Calculated properties

Compound & Symmetry & System & Functional & Remark & Result \\
\hline
P-segregated Ru(0001)/wz-AlN(000$\bar{1}$) coincidence interface, N-terminated & - & one solute per 0.76 nm² of interface, lattice-matched at 4:3 surface cells with a 30° twist, mismatch strain of 0.5% and 0.5% taken up by AlN & GGA-PBEsol & the same calculation in r2SCAN missed its lab check; an idealized interface, with no sites tried inside the AlN; includes a transfer of charge that parted faces wouldn't have & change in Griffith work of interfacial separation per solute atom (Rice-Wang, negative if embrittling), solute on the AlN fracture surface -2.38 eV \\
Mn/H/Si(100)-(2×1) (single Mn adatom, one H per dimer atom) & - & not restricted to non-reactive adsorption & HSE06+D3(BJ)//r²SCAN+rVV10 & the same calculation in r2SCAN+rVV10 missed its lab check; an atom lies within the surface; another search's cluster is lower in this method; it reacts with the surface, and a lower structure may well be missing & single-atom adsorption strength relative to the gas-phase atom (higher = more strongly bound) 0.79 eV \\
reaction Ni(tmeda)(C2H4)Cl* → Ni(tmeda)Cl* + C2H4* on Al-terminated NiAl(100) & - & tmeda: tetramethylethylenediamine & harmonic transition-state theory on r²SCAN+rVV10//rev-vdW-DF2 & the same calculation in rev-vdW-DF2 missed its lab check on barriers; an earlier saddle may be higher; further bonds break past the saddle & log10 of the reverse rate coefficient in s⁻¹ per surface site at 300 °C, for unit coverages of the reacting species -3.7 \\
α-quartz germanium dioxide & P3$_{1}$21 & vacancy on the oxygen sublattice adjacent to a vacancy on the oxygen sublattice (V$_{\mathrm{O}}$–V$_{\mathrm{O}}$), in the q = +2 charge state & r²SCAN & the vacancy's electrons may be shared out unevenly & Bader charge of one Ge atom 7.4 Å from the defect center 2.49 e \\
silicon vacancy (V_Si) in the vicinity of the Si(001)-HfO$_{2}$ interface & - & 3.0 Å into the Si from interface 2, the lower (001) face of Si against HfO2, at a site bonded to 4 Si & TASK & one site in one model; shallow levels aren't counted; a broken-symmetry spin state & equilibrium charge state at E$_{F}$ = E$_{VBM}$ of Si 0.00 e; stable charge q with the Fermi energy at the bottom of the Si conduction band -1 e \\
t-tellurium & - & tantalum interstitial (Ta$_{\mathrm{i}}$) & HSE & an unsure finite-size correction; a lower state may be missing; spin-orbit coupling matters here, and is left out; less sure for a partly filled d or f shell; a charge may not be stable; this method missed its lab check & trap depth E$_{c}$ − E$_{t}$ (3+/2+) 0.51 eV; trap level E$_{t}$ − E$_{v}$ (0/−) 0.53 eV; trap depth E$_{c}$ − E$_{t}$ (0/−) 0.09 eV \\
H:Si$_{0.5}$Ge$_{0.5}$(100)-2×1 with both atoms of every dimer singly H-terminated & - & band of the symmetric C-H stretch of CH3 bonded to C (3 modes per cell) at the reacting site after the step Si-H* + Hf(NEtMe)4 → Si-Hf(NEtMe)3* + HNEtMe, 1.2 nm² per periodic cell & r²SCAN+rVV10 & not checked against measurements; one random arrangement of the alloy; the product may have lower forms & IR band intensity per simulation cell (electric field along the surface normal) 16 km/mol \\
luzonite Ga$_{0.75}$Al$_{0.25}$As & P$\bar{4}$3m & ruthenium atom occupying a gallium lattice site (Ru$_{\mathrm{Ga}}$), chemically ordered alloy & r²SCAN & the spin is unsure & number of unpaired electrons in the +1 charge state 0.0; number of unpaired electrons in the 0 charge state 1; number of unpaired electrons in the -2 charge state 3; Ru local moment for q = 0 (PAW sphere) 0.56 μB; Ru local moment for q = -2 (PAW sphere) 1.73 μB \\
a-InGaO (In:Ga = 1:2) & - & O atom (bonded to 1 In and 2 Ga at 1.88 to 2.18 Å), quenched sample no. 4, free of defects & HSE06 on r²SCAN geometries & such values missed their lab check; a learned potential made the glass & C_Q (e²qQ/h) of ¹⁷O 6.00 MHz \\
Ru-Al compound Ru$_{2}$Al$_{3}$ & I4/mmm & Br bound to the Al vacancy, most stable Al vacancy site, Br with 5 Ru and 5 Al neighbors & RPBE on rescaled r²SCAN geometries & not checked against measurements; the small cell strains the interstitial, raising its energy & ZPE-uncorrected E$_{bind}$(Br_i–vacancy) with attraction taken as positive 5.58 eV; E$_{b}$(Br–vacancy) for interstitial Br (positive = bound, incl. r²SCAN ZPE) 5.59 eV \\
a-GaZnO (Ga:Zn = 1:2) & - & Zn atom (bonded to 4 O at 1.93 to 2.04 Å), quenched sample no. 5, free of defects & HSE06 on r²SCAN geometries & such values missed their lab check; a learned potential made the glass; the sign means little, as η is near 1 & QCC C_Q for Zn-67 14.5 MHz \\
Ni at the coincidence interface of Ru(0001) with TiN(001) & - & substituting on the most compressed Ru site, one solute atom per 1.01 nm², matched at 16:11 surface cells, rotated by 4.3°, TiN strained by 3.1% and -0.2% & r²SCAN & not checked against measurements; an idealized interface, with no sites tried inside the TiN & segregation energy ΔE$_{seg}$ from a bulk Ru substitutional site (negative if bound) -0.37 eV \\
bare Mo(110) & - & C atom (in C8H20N2Si; bonded to 3 H and C; 4.0 Å above the adsorbate-free surface's top heavy atom; one of 2 alike) of reacted SiH2(NEt2)2 (split into C8H21N2Si (on Mo) and H (on Mo)), coverage 0.65 per nm² & r²SCAN ΔSCF on r²SCAN+rVV10 geometries & not checked against measurements; other products may be lower & core-level C 1s binding-energy shift (relative to C bonded to 3 H and C in gaseous SiH2(NEt2)2, after adding the adsorbate-free surface's work function) -0.93 eV; initial-state part of the C 1s shift (relative to C bonded to 3 H and C in gaseous SiH2(NEt2)2, after adding the adsorbate-free surface's work function) 0.82 eV; final-state (screening) part of the C 1s shift (relative to C bonded to 3 H and C in gaseous SiH2(NEt2)2, after adding the adsorbate-free surface's work function) -1.75 eV \\
sapphire (alumina) & - & silicon atom occupying an aluminum lattice site adjacent to a silicon atom occupying an aluminum lattice site (Si$_{\mathrm{Al}}$–Si$_{\mathrm{Al}}$), charge -2, C3 symmetry, local vibrational mode: the highest of 2, 2-fold degenerate & r²SCAN & - & mode kinetic energy fraction on the defect Si 0.36; fraction of the mode's kinetic energy on an O atom 1.64 Å from the defect's Si (largest fraction among 3 such atoms) 0.18; KE(O)/KE(mode) for O at 1.64 Å from defect Si (2nd highest ratio of 3 such atoms) 0.18; fractional contribution to the mode's kinetic energy from the 3rd largest contributor of 3 oxygen atoms 1.64 Å from the defect's silicon 0.17 \\
8-formula-unit perovskite BaTiO$_{3}$ cell containing 1 In and 1 Nb in place of Ti atoms & - & most stable ordering identified (Cm), optimized at zero stress & GGA-PBEsol & not checked against measurements & lowest non-acoustic phonon frequency at the gamma point (40-atom cell, LO-TO splitting omitted) 90 cm-1; maximum optical phonon frequency at Γ (40-atom cell, LO–TO splitting neglected) 802 cm-1 \\
monoclinic (P21/c) Hf0.5Zr0.5O2 with Y on 12.5% of the cation sites and F on 6.25% of the anion sites & - & stress-free, one quasi-random Hf14Zr14Y4O60F4 cell & GGA-PBEsol & not checked against measurements & E − E_Pca2_1 -47.4 meV per formula unit \\
a-InZnO (In:Zn = 1:3) & - & O atom (neighbours Zn at 1.90 Å (which has 4 O), Zn at 1.95 Å (4 O), Zn at 1.97 Å (4 O), Zn at 2.05 Å (4 O)), pristine, quenched model 7, 1 eV broadening, energies calibrated against the measured ZnO peak & r²SCAN with half a core hole & such values missed their lab check; a learned potential made the glass & rising-edge energy at 0.25 Mb in the O K-edge absorption spectrum 532.06 eV; absorption-weighted mean photon energy ⟨E⟩ at the O K edge from 528 to 548 eV 539.01 eV; X-ray absorption peak energy E$_{p}$ (O K edge, 1st of 3 peaks) 535.5 eV; position of the 2nd of 3 oxygen K-edge absorption peaks 537.3 eV; O K-edge photoabsorption peak location (no. 3 of 3) 540.3 eV \\
AlN(10$\bar{1}$0) with NH$_{2}$ and H coadsorbed on all surface Al and N sites, respectively (one per site) & - & reaction N-AlMeCl* + NH2 → N-AlMe(NH2)* + Cl (ligand's substitution by a radical; following N-H* + AlMe2Cl → N-AlMeCl* + CH4; the grafted Al is bonded to one N and one NH2 of the surface), A$_{cell}$ = 0.93 nm² & HSE06-D3(BJ)//r²SCAN+rVV10 & not checked against measurements; no other adsorption site was searched & E$_{ads}$ before reaction (negative = bound) -0.21 eV \\
β-Si3N4(0001) with 6.0 NH2 and 6.0 NH per nm², then modified (added HF: 1.3 per nm²) & - & recoil ejection of HF from the surface, kick along the outward normal to the group HF as a whole, which has no covalent bonds to the surface and whose F lies 0.94 Å below the highest atom, 1.50 nm² cell at 0 K, one trajectory after a recoil of 1.511 eV & r²SCAN molecular dynamics & may be off, as the trajectory didn't conserve energy well & backward pull on the HF unit 14.8 fs into the trajectory 0.63 eV/Å; backward pull on the HF unit 29.8 fs into the trajectory 0.48 eV/Å; backward pull on the HF unit 46.3 fs into the trajectory 0.46 eV/Å; backward pull on the HF unit 65.78 fs into the trajectory 0.28 eV/Å; backward pull on the HF unit 88.13 fs into the trajectory 0.15 eV/Å; backward pull on the HF unit 113.03 fs into the trajectory 0.10 eV/Å \\
product complex of the gas-phase silylation Co(acac)2 + SiH2Cl2 → Co(SiHCl2)(acac) + Hacac & - & quartet; Hacac: acetylacetone (enol), acac: acetylacetonate & PBE0-D3(BJ)//ωB97X-D3(BJ) & not checked against measurements & ΔH(298 K) relative to separated reactants 47.8 kJ/mol \\
low-cristobalite SiO$_{2}$ (101) facet terminated by single silanols at 4.9/nm² & - & Cl atom (bonded to 2 Al) of intact adsorbed [AlMe2Cl]2, coverage 0.61 × 10¹⁴ cm⁻² & HSE06 ΔSCF on r²SCAN+rVV10 geometries & not checked against measurements; partly dissociated, with a bond stretched by over 18% & core-level Cl 2p3/2 binding-energy shift (relative to Cl bonded to 2 Al in gaseous [AlMe2Cl]2) -0.81 eV \\
1T-HfS2 & P-3m1 & Mn on Hf's site & r²SCAN+rVV10 with HSE06 band edges & less sure for a partly filled d or f shell; this method missed its lab check & trap level E$_{t}$ − E$_{v}$ (0/−) 1.05 eV; trap depth E$_{c}$ − E$_{t}$ (0/−) 0.81 eV \\
cubic SiC (3C, F-43m) with 3.12% of the carbon atoms replaced by manganese (1.5×10²¹ cm⁻³) & - & neutral-dopant supercell, cell held at the pristine r2SCAN lattice, mirror-only site symmetry, spin-orbit coupling omitted & HSE06 on r²SCAN geometries & not checked against measurements; another form is close in energy, and other methods may prefer it & calculated average energy above E$_{V}$ of the second-lowest majority-spin defect band in the gap 0.83 eV; calculated lowest energy of the second-lowest majority-spin impurity band in the forbidden gap, measured from the valence-band maximum 0.76 eV; calculated top of the second-lowest majority-spin impurity band in the gap above the valence band edge 0.93 eV; occupation of the second-lowest majority-spin in-gap impurity band 100 %; Mn projection of the second majority-spin impurity band up from the bottom of the gap 69 %; fraction of the second-lowest majority-spin in-gap impurity band localized on the neighbors of Mn 5 % \\
(010) surface of fluorinated β-Ga$_{2}$O$_{3}$, 11.6 F atoms/nm² & - & ligand transfer F* + CH3COCl → Cl* + CH3COF, which hands Cl to a top Ga atom (originally bonded to 3 F and 2 O), 1.37 nm² slab cell & r²SCAN+rVV10 & the saddle covers only part of the step; the surface is metastable, as it has a lower form & interatomic Cl-Ga distance in the activated complex (bond made by the reaction) 2.24 Å; interatomic C-F distance in the activated complex (bond made by the reaction) 2.12 Å; carbon-chlorine distance in the transition-state geometry, for the bond that breaks 2.58 Å; lower bound on the imaginary frequency of the first-order saddle point 42 cm-1 \\
reaction Co(tmeda)* → Co* + tmeda* on Co/Si-terminated CoSi2(110) & - & tmeda: tetramethylethylenediamine & harmonic transition-state theory on r²SCAN+rVV10//rev-vdW-DF2 & the same calculation in rev-vdW-DF2 missed its lab check on barriers; the saddle is mainly another motion than the bond's breaking & lg(k$_{fwd}$/s⁻¹) at 200 °C 7.5; lg(k$_{fwd}$/s⁻¹) at 300 °C 8.4; lg(k$_{fwd}$/s⁻¹) at 400 °C 9.1; log10 of the reverse rate coefficient in s⁻¹ per surface site at 300 °C, for unit coverages of the reacting species 4.2 \\
the aqueous cleavage of the Ge-O bond of Ge(OH)3-OSiH3 (a cluster model of SiGe's oxide) by H3PO4 & - & 1 further explicit water, etchant at 1 mol/L, associative path & ωB97M-V/SMD//B3LYP-D4 & this method missed its lab check & electronic energy of the reactant complex relative to the isolated reactants -52.7 kJ/mol; TS1 electronic energy relative to the free reactants (Ge-O bond forms) -44.5 kJ/mol; electronic energy of INT1 (adduct) relative to the isolated reactants -53.6 kJ/mol; electronic energy change from the isolated reactants to transition state 2 (hydrogen transfer) -26.2 kJ/mol; E$_{elec}$ rel. to isolated reactants (2nd intermediate, adduct) -40.3 kJ/mol; electronic energy of TS3 (Ge-O bond cleavage) relative to the separated reactants -29.5 kJ/mol \\
a single Nb adatom on Ir(111) & - & - & r²SCAN+rVV10 & - & shortest distance to an Ir atom at the most stable adsorption site 2.40 Å; height h at the preferred adsorption site, above the top atom of the clean surface 1.82 Å; Bader charge at the most stable site 1.20 e; adatom local spin magnetic moment, magnitude, by Hirshfeld analysis at the energetically most favorable site 0.00 μB; E$_{hcp}$ − E$_{fcc}$ -0.275 eV \\
Al(N(CH$_{3}$)$_{2}$)2Cl* on Al-terminated Ni$_{2}$Al$_{3}$(10$\bar{1}$1) & - & - & rev-vdW-DF2 & - & shortest Al-Al bond length at the adsorbate/surface interface 2.54 Å; shortest N–Al bond length between adsorbate and surface 2.03 Å; d_Al–N of the adsorbed species 2.00 Å; largest C-N bond length inside the adsorbate 1.49 Å; d_Al–Cl of the adsorbed species 2.18 Å \\
TiSi & Pnma & Co migration by the vacancy mechanism, on Si's site, paired with a vacancy of Si, axes b < c < a & optB86b-vdW on r²SCAN geometries & not checked against measurements; activation energies built on it missed their lab check & migration energy along [010] 2.68 eV; upper bound on the 3D migration barrier 2.82 eV; highest saddle-point energy for solute jumps, relative to the most stable solute–vacancy pair 1.08 eV \\
gas-phase ligand-exchange reaction SnCl$_{2}$ + SiH$_{2}$Cl$_{2}$ → SnHCl + SiHCl$_{3}$ & - & - & PBE0-D3(BJ)//ωB97X-D3(BJ) & not checked against measurements; the saddle lies below the separated products & enthalpy of the singlet transition state relative to the separated reactants at 298 K 47.8 kJ/mol \\
HfSiO4 & I41/amd & Au on Hf's site & DD-RSH-CAM & spin-orbit coupling matters here, and is left out; less sure for a partly filled d or f shell; the carriers may be the host's own; a charge may not be stable & trap level E$_{t}$ − E$_{v}$ (3+/2+) 0.86 eV; trap depth E$_{c}$ − E$_{t}$ (3+/2+) 8.03 eV; trap level E$_{t}$ − E$_{v}$ (2+/0) 1.74 eV; trap depth E$_{c}$ − E$_{t}$ (2+/0) 7.15 eV \\
amorphous In2O3 & - & O atom (bonded to 4 In; 3.69 Å from the defect) at interstitial H (charge +1; as a hydroxyl; nearest metals In at 2.6 Å, In at 2.6 Å, In at 2.6 Å, In at 2.7 Å and In at 2.8 Å) & r²SCAN & not checked against measurements; a learned potential made the glass; without the cell's charged background, about 0.2 eV higher per unit of positive charge; with the core hole its sign may differ & O 1s BE shift (initial state only) vs. mean O BE of the defect-free film 0.64 eV; O 1s binding energy shift without final-state effects, relative to the same atom in the absence of the defect 0.10 eV \\